[r2SCAN+rVV10] Cu (001)/SiC (110) (zinc blende structure) stack: interface distance d_int = 1.84 Å
[r2SCAN+rVV10] Cr (110)/AlPO4 (10−12) (berlinite structure) stack: interface distance d_int = 1.24 Å
[r2SCAN+rVV10] Pt (111)/CdF2 (110) (fluorite structure) stack: interface distance d_int = 2.28 Å
[r2SCAN+rVV10] Zr (0001)/LaScO3 (100) (orthorhombic perovskite structure) stack: interface distance d_int = 1.38 Å
[r2SCAN+rVV10] CuZn (110)/HfO2 (−111) (baddeleyite structure) stack: interface distance d_int = 1.74 Å
[r2SCAN+rVV10] Ir (001)/CeO2 (110) (fluorite structure) stack: interface distance d_int = 1.58 Å
[r2SCAN+rVV10] RuAl (110)/SiC (11−20) (4H structure) stack: interface distance d_int = 1.86 Å
[r2SCAN+rVV10] Ag (111)/SrO (001) (rock salt structure) stack: interface distance d_int = 2.87 Å